DFT results

r2SCAN molecular dynamics gives the recoil ejection of Mg from the surface of initially bare MgO(100), then modified (O replaced by 2 Cl: 5.7 per nm²) (kick along the outward normal to the Mg atom, which has 6 Mg-Cl bonds to the surface and lies 1.42 Å below the highest atom, 1.41 nm² cell at 0 K, one trajectory after a recoil of 11.52 eV) a surface-normal KE of Mg (t = 125.96 fs) of 0.84 eV.